Calculated properties

Zr3TiN4 (R-3m), compare: mixture by DFT (LDA) => LDA equilibrium volume 10.96 Å^3/atom, formation energy in the local density approximation -2.107 eV/atom